ScBiSb2Se6 (Cm), sheet, 2 layers by HSE06+D3 → energy of cleavage 0.25 J/m²
ZrTa₃C₄ (No. 139), neutral carbon monovacancy (next to 4 Ta and 2 Zr), 32-atom supercell, elemental reference states by PET-OMat-S (machine-learned potential) → formation energy E_f 0.53 eV
Ti₃AuC (No. 63), neutral titanium-on-gold antisite, 30-atom supercell by PBEsol → DOS near E_F (about ±0.4 eV) 0.828 states/eV per atom
Fr5AuBr4 (I4/mmm), (100) surface, 10.3 Å film by HSE06 → calculated E_g (direct) 3.178 eV
Zr₅Co₂Ga (No. 140), substitutional zinc impurity at the gallium site, 1 of 4 replaced by PBEsol → ΔE_sub 0.89 eV
stannic sulfide (No. 166) by HSE06+D3 → calculated VBM–CBM gap 2.43 eV; vs observed: SnS2 (P-3m1): band gap 2.1 eV (n-type)
CrClBr₂ (No. 12), sheet, 2L by LAK → largest on-site spin moment 3.003 μ_B
K₂AgSb (No. 63), substitutional cadmium impurity at the silver site, 1 of 8 replaced by r2SCAN+D4 (remark: doubtful) → ΔE_sub 0.64 eV
Fe5O8 (C2/m), (100) surface, 4.8 Å film by PBEsol (remark: doubtful) → γ_surf 0.86 J/m²
MoRuGe4 (P21/m) by BEEF-vdW (remark: doubtful: it includes the strain energy of another functional's geometry) → ΔE_f -0.05 eV atom⁻¹
MgBeSn₂As₄(1 0 0) surface (No. 82), film thickness 5.8 Å by PBEsol → E_vac − E_VBM 4.76 eV
Hg₃S₂F₂ (No. 199), neutral fluorine self-interstitial, 28-atom supercell by HSE06 → calculated widest band gap in the vicinity of the Fermi level 2.060 eV, calculated energy gap between occupied and unoccupied states 2.060 eV, total spin moment per cell 1 μ_B, largest on-site spin moment 0.381 μ_B